{"compound": "gaseous niobium pentafluoride (NbF5)", "system": "F atom (bonded to Nb; F-Nb 1.84 Å; one of 3 alike), isolated, in vacuum", "method": "RPBE ΔSCF on r2SCAN+rVV10 geometries", "remark": "its lab check passed, but lacked some of these elements", "binding energy Eb of the fluorine 1s level with respect to the vacuum level on a scale anchored to one measured peak [eV]": 693.05, "F 1s binding energy shift relative to F bonded to H in gas-phase HF [eV]": -1.26}
{"compound": "bare alpha-Al2O3 (0001)", "system": "F atom (bonded to C, and to Al of the surface) of intact adsorbed CF3COOH, adsorbed at a surface density of 0.73 × 10¹⁴ per cm²", "method": "PBEsol ΔSCF on r2SCAN+rVV10 geometries", "remark": "its lab check passed, but had no case like this; at best metastable, as a reacted form is lower; a bond of the surface opens", "binding energy Eb of the fluorine 1s level with respect to the vacuum level of the surface without adsorbates (calibrated to one measured line) [eV]": 693.22}
{"compound": "H-capped Si(110) with H bonded 1:1 to the top-layer Si atoms", "system": "F atom (in CHF2; bonded to C; one of 2 alike) of reacted CF2 (turned into CHF2 (with H from the slab, on Si)), adsorbed at a surface density of 0.80 × 10¹⁴ per cm²", "method": "HSE06 ΔSCF on r2SCAN+rVV10 geometries", "remark": "other products may be lower", "binding energy Eb of the fluorine 1s level with respect to the vacuum level of the surface without adsorbates (calibrated to one measured line) [eV]": 691.10}
{"compound": "bare W(110)", "system": "F atom (bonded to Mo, and to W of the surface; one of 2 alike) of intact adsorbed MoF6, coverage 0.88 per nm²", "method": "r2SCAN ΔSCF on r2SCAN+rVV10 geometries", "remark": "its lab check passed, but had no case like this; partly dissociated, with a bond stretched by over 18%; at best metastable, as a reacted form is lower; may include a change of magnetic state", "fluorine 1s electron binding energy below the Fermi level after calibration against a single experimental peak [eV]": 684.16}
{"compound": "amorphous Si3N4 with areal densities of 4.3 × 10¹⁴ NH2/cm² and 4.3 × 10¹⁴ NH/cm²", "system": "F atom (bonded to Si of the surface) of reacted hexafluorobutadiene (split into C4F5 (on N) and F (on Si)), adsorbed at a surface density of 0.86 × 10¹⁴ per cm²", "method": "PBEsol ΔSCF on r2SCAN+rVV10 geometries", "remark": "its lab check passed, but had no case like this; one small patch, and a learned potential made the glass; the surface is metastable, as it has a lower form; other products may be lower", "binding energy Eb of the fluorine 1s level with respect to the vacuum level of the surface without adsorbates (calibrated to one measured line) [eV]": 689.65}
{"compound": "Ir(111) surface with a 1/4 ML (2×2) oxygen overlayer in fcc hollow sites", "system": "F atom (bonded to Ir of the surface; one of 2 alike) of reacted F2 (split into 2 × F (on Ir)), adsorbed at a surface density of 0.98 × 10¹⁴ per cm²", "method": "PBEsol ΔSCF on r2SCAN+rVV10 geometries", "remark": "its lab check passed, but had no case like this; other products may be lower", "fluorine 1s electron binding energy below the Fermi level after calibration against a single experimental peak [eV]": 682.00}
{"compound": "amorphous SiO2 with 4.1 Si-CH3 groups/nm²", "system": "F atom (bonded to C of the surface) of reacted F2 (split into F (on Si) and CH3F (with CH3 from the slab, with no bond to the surface)), adsorbed at a surface density of 0.69 × 10¹⁴ per cm²", "method": "r2SCAN ΔSCF on r2SCAN+rVV10 geometries", "remark": "its lab check passed, but had no case like this; one small patch, and a learned potential made the glass; other products may be lower", "binding energy Eb of the fluorine 1s level with respect to the vacuum level of the surface without adsorbates (calibrated to one measured line) [eV]": 691.02}
{"compound": "fluorinated monoclinic HfO2(-111) surface (18.3 F/nm²)", "system": "surface F atom (bonded to Hf; 0.5 Å below the adsorbate-free surface's top heavy atom) beside reacted AlMe3 (split into CH3Al (on F) and C2H6 (with no bond to the surface)), adsorbed at a surface density of 0.76 × 10¹⁴ per cm²", "method": "HSE06 ΔSCF on r2SCAN+rVV10 geometries", "remark": "its lab check passed, but had no case like this; the surface is metastable, as it has a lower form; other products may be lower", "binding energy Eb of the fluorine 1s level with respect to the vacuum level of the surface without adsorbates (calibrated to one measured line) [eV]": 691.27}